## •Si≡O3 defect near the interface of SiO2 on Si-strained Si0.5Ge0.5(001), 3.6 Å into the amorphous SiO2 from interface 2, total charge 0, reaction: Si-H + NH3 → Si-NH2 + H2
HISS results
remark: one path at one site in one model; an end point may not be fully relaxed; the reactants have a lower arrangement; not checked against measurements
energy of the initial state with respect to a lone neutral passivated site and a free NH3 molecule: 0.15 eV